Within WC, a neutral vacant Ti site (Va_Ti) in Ti3TaN (titanium tantalum nitride) in #221 (40-atom simulation cell) is found to have a density of electronic states g(E) within roughly 0.4 eV on either side of the Fermi level of 0.787 states/eV per atom.
Mg2CdY3Cu3 intermetallic in #38 was studied in DFT-LDA (remark: doubtful: it includes the strain energy of another functional's geometry), where its ΔH_mix relative to MgYCu (P-62m) and CdYCu (P-62m) equals -7.812 meV per atom.
A neutral Au-on-Sn antisite in Au2CuSnTe4 in I-42m (32-atom cell, from the pure elements) was studied in MACE-MPA-0 (machine-learned potential), where its energy of formation equals 0.8 eV.
A neutral S vacancy (site 2 of 3) in Ti3InS6 in P-3m1 (30-atom cell, from the pure elements) was studied in HSE06 hybrid DFT (remark: doubtful: it includes the strain energy of another functional's geometry), where its energy of formation equals 2.4 eV.
Within r²SCAN+D3(BJ), a sheet of TiTe2 (titanium telluride) in #166 (2L) is found to have an energy of cleavage of 0.4 J/m^2.
Within DFT-LDA, a (110)-oriented surface of IrRh2Ni2Al5 intermetallic in #123 (film 8.3 angstroms in thickness) (remark: doubtful: it includes the strain energy of another functional's geometry) is found to have a surface energy σ of 2.2 J/m^2.
Within r2SCAN meta-GGA, Zr2Pt3PdSi4 (zirconium platinum palladium silicide) in #115 is found to have an a of 3.902 angstrom and a lattice constant c of 10.58 angstrom.
Substitutional Br on the O site (Br_O) in alpha-SnO in #129 (1 out of 16) was studied in r²SCAN+rVV10, where its ⟨d_NN⟩ (dopant site, 4-fold coordination) equals 2.907 angstrom and its relative change in volume per atom equals 9.012 %.
Within r²SCAN+D3(BJ)-ATM, InGaGe2Te6 in #149 is found to have a mean atomic volume of 31 A^3/atom.
Within r²SCAN+rVV10, substitutional Be on the Sb site (Be_Sb) (5-fold site) in stibnite Sb2S3 (1 out of 16) is found to have a substitution energy E_sub of 0.1 eV.
Within r2SCAN meta-GGA, Co5MoSi4 (cobalt molybdenum silicide) in #123 is found to have a total magnetic moment per atom of 0.4 μB/atom.
A (100)-oriented surface of ZrIrCu intermetallic in #63 (film 8.4 angstroms in thickness) was studied in r2SCAN meta-GGA, where its average nearest-neighbor distance equals 2.587 angstrom, its distance between the top and bottom atomic planes of the slab equals 6.260 angstrom and its min. internuclear distance equals 2.547 angstrom.
Tl substituting for Hg in Mg2HgSe3 in Cc (1 in 6) was studied in GGA-PBEsol (remark: doubtful), where its total spin magnetic moment of the cell equals 0.500 μ_B and its maximum local spin moment equals 0.094 μ_B.
Within GGA-PBEsol, a (101)-oriented surface of ReCr2O6 (rhenium chromium oxide) in #136 (film 8.0 angstroms in thickness) is found to have a vacuum work function of 4.4 eV.
A (100)-oriented surface of FrK2NbO4 (francium potassium niobium oxide) in #121 (film 16.2 angstroms in thickness) was studied in HSE06 hybrid DFT, where its calculated energy band gap equals 4.3 eV.
Within GGA-PBEsol, YbNi2P2 in I4/mmm is found to have a density of electronic states g(E) within roughly 0.2 eV on either side of the Fermi level of 0.848 states/eV per atom.